DFT results

vdW-DF2 run on Ta₂NbGe₂ [P4/mbm, #127], (100)-oriented surface, 10.2 Å thick film finished: theoretical band gap = 0.00 eV
mTASK run on AlSeCl [P3m1, #156] finished: theoretical band gap = 5.68 eV
HSE12 run on MgHg2S3 [Cmc21] finished: theoretical band gap = 2.04 eV
HSE06 run on MgCu3Zn2, (10-10) film, about 11 Å thick, with Ni for the outermost Cu finished: theoretical band gap = 0.00 eV